Simulation summary

r2SCAN+rVV10 predicts that Rb2Pt(OH)6 (P-3) has an electron eff. mass (ab plane) of 3.1 m_e and an effective mass of electrons along the crystallographic c axis of 8.7 m_e.
r2SCAN predicts that ZnGeAsP (I212121) has an effective electron mass in the a direction of 0.24 m_e, a me*[010] of 0.25 m_e and an effective mass of electrons along the crystallographic c axis of 0.25 m_e.
r2SCAN predicts that inverse spinel CuGa2O4 (Imma) has a me*[010] of 9.1 m_e and an effective electron mass in the a direction of 15 m_e.
r2SCAN predicts that NASICON-type Zr2Na4Ge3O12 has an electron eff. mass (ab plane) of 0.49 m_e and an effective mass of electrons along the crystallographic c axis of 0.53 m_e.
r2SCAN gives silver zirconium phosphate (R-3c) an electron eff. mass (ab plane) of 6.4 m_e and an effective mass of electrons along the crystallographic c axis of 3.3 m_e.
r2SCAN+rVV10 predicts that LaCa2NaSe4 (P2/m) has an effective mass of electrons in the [101] direction of 0.34 m_e, a me*[010] of 0.36 m_e and an effective mass of electrons in the [10−1] direction of 4.1 m_e.
r2SCAN+rVV10 gives Bi2HgK2Cs2 (R-3m) an electron eff. mass (ab plane) of 0.31 m_e and an effective mass of electrons along the crystallographic c axis of 0.17 m_e.
r2SCAN+U gives FeSn3P6O24 (R3) an electron eff. mass (ab plane) of 6.5 m_e and an effective mass of electrons along the crystallographic c axis of 4.6 m_e.
r2SCAN+rVV10 predicts that Sr3Br5Cl (P2/m) has a me*[010] of 0.35 m_e, an electron effective mass me* at 32° to [10−1] of 0.40 m_e and an electron effective mass me* at 22° to [101] of 0.43 m_e.
r2SCAN+U+rVV10 predicts that VScTlCl6 (P-31c) has an electron eff. mass (ab plane) of 7.0 m_e and an effective mass of electrons along the crystallographic c axis of 4.5 m_e.
r2SCAN+rVV10 gives Cs2CaCuBr5 (Cmc21) an effective electron mass in the a direction of 0.29 m_e, an effective mass of electrons along the crystallographic c axis of 0.41 m_e and a me*[010] of 0.50 m_e.
r2SCAN+rVV10 gives C11H10Cu2I2N2S (P-1) an effective electron mass in the a direction of 0.81 m_e and an electron effective mass me* at 12° to [011] of 22 m_e.
r2SCAN+rVV10 gives CsKCd2Sb2 (P-3m1) an electron eff. mass (ab plane) of 0.040 m_e and an effective mass of electrons along the crystallographic c axis of 1.2 m_e.
r2SCAN+rVV10 gives Sr3Ac2UP6 (C2/m) an electron effective mass me* at 3° to [10−1] of 13 m_e, a me*[010] of 14 m_e and an electron effective mass me* at 4° to [101] of 16 m_e.
r2SCAN+rVV10 predicts that Tl2Y2Te3S (P3m1) has an electron eff. mass (ab plane) of 0.44 m_e and an effective mass of electrons along the crystallographic c axis of 6.5 m_e.
r2SCAN predicts that copper(II) tantalate (Pmmm) has an effective electron mass in the a direction of 0.98 m_e and a me*[010] of 1.7 m_e.